Calculated properties

intermetallic FePt2Ni (space group P4/mmm, No. 123), Co at the Fe position (Co_{Fe}), 1 in 8 / PBEsol / substitution energy E_sub: 0.53 eV
BaGeMg4Si2 (space group P4/mmm, No. 123), neutral vacancy on the Ba sublattice (V_{Ba}), 32-atom cell, from the pure elements / PBEsol / E_form: 3.15 eV
intermetallic Zr2Sn(11-20) (space group P63/mmc, No. 194), 10.0 Å film / r2SCAN+D3(BJ)-ATM (remark: doubtful) / electronic density of states near the Fermi level (within about 0.2 eV): 0.647 states/eV per atom
SrMgZn2F8 (strontium magnesium zinc fluoride) (space group Cmmm, No. 65), (100)-oriented surface, 10.1 Å film / r2SCAN / ionization potential: 8.69 eV
InAu2Sb (indium gold antimonide) (space group R-3m, No. 166), (11-20)-oriented surface, 6.3 Å film / r2SCAN / mean nearest-neighbour distance: 2.787 Å / slab thickness d between the centres of the outermost atoms: 4.442 Å / shortest interatomic contact: 2.750 Å
intermetallic ScHfZr6 (space group P-6m2, No. 187) / r2SCAN+SOC / electronic density of states near the Fermi level (within about 0.4 eV): 0.856 states/eV per atom
intermetallic MgAg5Zn (space group P4/mmm, No. 123) / r2SCAN+D3(BJ)-ATM / electronic density of states near the Fermi level (within about 0.4 eV): 0.296 states/eV per atom
HfV2MoO6 (hafnium vanadium molybdenum oxide) (space group R3, No. 146) / r2SCAN (remark: doubtful: two programs disagree under PBEsol) / a-axis lattice constant: 4.987 Å / unit cell dimension c: 14.98 Å
Cu2S3SiTeZn(010) (space group Cm, No. 8), 7.5 Å film / PBEsol / ionization potential: 5.48 eV
Fr2KAlCl6 (francium potassium aluminum chloride) (space group Fm-3m, No. 225), Sr at the K position (Sr_{K}), 1 in 4 / mBEEF (remark: doubtful: it includes the strain energy of another functional's geometry) / substitution energy E_sub: 1.36 eV
AsCSc3(100) (space group Cmcm, No. 63), 7.1 Å film / PBEsol / surface energy per unit area: 1.75 J/m2
Rb2CuF5 (rubidium copper fluoride) (space group P4/mmm, No. 123) / LC-ωPBE (remark: doubtful) / calculated largest energy gap near the Fermi level: 8.920 eV
Hf3NbAl2C2 (hafnium niobium aluminum carbide) (space group P3m1, No. 156), Pb at the Al position (Pb_{Al}) (next to 6 Al, 3 Hf and 3 Nb), 1 in 8 / AM05 (remark: doubtful: it includes the strain energy of another functional's geometry) / substitution energy E_sub: 0.27 eV
CoNi3B4 (cobalt nickel boride) (space group Pm, No. 6) / PBEsol / formation enthalpy: -0.34 eV atom⁻¹
ordered Hf0.75Zr0.25C (space group P4/mmm, No. 123), Sc at the Hf position (Sc_{Hf}) (site 1 of 2), 1 in 12 / OFR2 (remark: doubtful: it includes the strain energy of another functional's geometry) / substitution energy E_sub: 1.09 eV
intermetallic PdAu6Cu (space group P4/mmm, No. 123), neutral vacancy on the Au sublattice (V_{Au}) (next to 8 Au and 4 Cu), 32-atom cell, from the pure elements / MACE-MPA-0 (machine-learned potential) / E_form: 0.62 eV
Ti3VC3 (titanium vanadium carbide) (space group Cmcm, No. 63), (001)-oriented surface, 8.6 Å film / r2SCAN / surface energy per unit area: 1.79 J/m2
TaNb2CrN2 (tantalum niobium chromium nitride) (space group P4/nmm, No. 129), Mn at the Cr position (Mn_{Cr}), 1 in 8 / r2SCAN / substitution energy E_sub: 0.35 eV
Mg2Cd3HgTe6 (magnesium cadmium mercury telluride) (space group P3m1, No. 156), neutral vacancy on the Cd sublattice (V_{Cd}) (site 1 of 3), 36-atom cell, from the pure elements / r2SCAN+D3(BJ)-ATM / E_form: 2.90 eV
Nb (space group Im-3m, No. 229) / PBEsol / electronic density of states near the Fermi level (within about 0.4 eV): 1.420 states/eV per atom
Au3BrCl2Te6 (space group P1, No. 1) / r2SCAN+D3(BJ) / volume per atom: 28.8 Å3/atom
Ti2NbIn (space group Fm-3m), (110) surface, 4.6 Å film / r2SCAN / electronic density of states near the Fermi level (within about 0.2 eV): 1.247 states/eV per atom
anti-CdI2-type CTa2 / PBEsol / electronic density of states near the Fermi level (within about 0.4 eV): 0.271 states/eV per atom
NaRuBi2O6 (sodium ruthenium bismuth oxide) (space group R3, No. 146), neutral Na interstitial (Na_{i}), 30-atom cell / r2SCAN / electronic density of states near the Fermi level (within about 0.4 eV): 0.482 states/eV per atom
intermetallic Co2Ni(101) (space group I41/amd, No. 141), 10.3 Å film / r2SCAN+rVV10 / electronic density of states near the Fermi level (within about 0.2 eV): 0.917 states/eV per atom / electron spin polarization in an energy window around E_F: -62.72 % / maximum atom-resolved spin moment: 2.092 μB
V4SnC2Se (space group P-6m2) / HSE06 / electronic density of states near the Fermi level (within about 0.2 eV): 0.447 states/eV per atom
InBiS2 (space group P21/m), (100) surface, 12.5 Å film / SG4 (remark: doubtful: it includes the strain energy of another functional's geometry) / surface energy per unit area: 0.22 J/m2
intermetallic La2ZnGa2 (space group C2/m, No. 12), neutral Ga interstitial (Ga_{i}), 30-atom cell / PBEsol / electronic density of states near the Fermi level (within about 0.4 eV): 0.657 states/eV per atom
HNSr(010) (space group Cmcm, No. 63), 12.6 Å film / HSE06 / calculated E_g: 1.65 eV
RhZn (space group Pm-3m) / HSE06 / electronic density of states near the Fermi level (within about 0.2 eV): 0.371 states/eV per atom / mean Fermi velocity ⟨v_F⟩: 9.140 10⁵ m/s
CHfN4Zr4 (space group I4mm, No. 107), Ti at the Zr position (Ti_{Zr}) (site 3 of 4), 1 in 20 / PBEsol / substitution energy E_sub: 0.44 eV
Sr2In (space group I4/mmm) / AM05 / electronic density of states near the Fermi level (within about 0.4 eV): 0.725 states/eV per atom